Formula  Symmetry  Case  Method  Remark  Result
Ta2Sn  I4/mmm, #139  substitutional Pb impurity at the Ta site, substituted fraction x = 1/18  r²SCAN+SOC  doubtful: it includes the strain energy of another functional's geometry  substitution energy E_sub 2.73 eV
Ag8In  I4/mmm, #139  (100) face, film 4.3 angstroms in thickness  HSE06  -  calculated band gap 0.00 eV
B2 VRu  -  substitutional Hf impurity at the vanadium site, substituted fraction x = 1/16  GGA-PBEsol  -  density of states N(E) averaged over approximately EF ± 0.4 eV 1.538 states/eV per atom
UPS  P4/nmm  (100) surface, 14.8 Å film  LDA+SOC  doubtful  electron work function 3.96 eV
Cd8Se3Te5  Cm, #8  neutral missing Te atom (site 1 of 3), 32-atom host supercell, chemical potentials taken from the elemental phases  SCAN  doubtful: it includes the strain energy of another functional's geometry  ΔEf 2.53 eV
copper(II) tetracyanidoborate  C2/m, #12  nanosheet, 2-layer-thick film  r²SCAN+D3(BJ)  -  average nearest-neighbor distance 1.236 Å; thickness between the outermost atoms 15.77 Å; avg. interlayer spacing 6.018 Å
La4HfTi2O12  R-3  -  MACE-MPA-0 (machine-learned potential)  -  ΔEf -3.55 eV/atom
Cs2RbFeF6  Fm-3m, #225  -  N12  -  maximum local spin moment 4.064 Bohr magnetons
Li2TeS3  P21/c, #14  (001) face, film 11.5 angstroms in thickness  rMS-RPBEl  -  ionization potential (IP) 5.40 eV
LaTi2Ga4  I4/mmm, #139  (100) face, film 10.3 angstroms in thickness  HSE06  -  calculated band gap 0.00 eV
1T-ZrTe2  P-3m1  Ga substituting for Zr, 11.1% Ga  rev-vdW-DF2  -  density of states N(E) averaged over approximately EF ± 0.4 eV 0.385 states/eV per atom
Heusler MnCo2Si  Fm-3m  Sb substituting for Si, 1 in 8  MVS  -  density of states N(E) averaged over approximately EF ± 0.4 eV 0.434 states/eV per atom; spin polarization around the Fermi energy 15.33 %; total spin moment per cell 41.34 Bohr magnetons; maximum local spin moment 3.325 Bohr magnetons
Y3Pt2AuZn3  -  film, in (10-10) orientation,, about 13 Å thick, with lanthanum in place of the outermost yttrium  HSE06  -  calculated band gap 0.00 eV
Sc3IrO6  R-3, #148  neutral missing Ir atom (site 1 of 2), 40-atom host supercell, chemical potentials taken from the elemental phases  LDA  doubtful: it includes the strain energy of another functional's geometry  ΔEf 1.99 eV
Cu2In  Cmcm, #63  (001) face, film 4.3 angstroms in thickness  HSE06  -  calculated band gap 0.00 eV
GaBi2  I4/mmm, #139  (100) face, film 9.3 angstroms in thickness  r²SCAN  -  surface energy σ 0.38 J/m²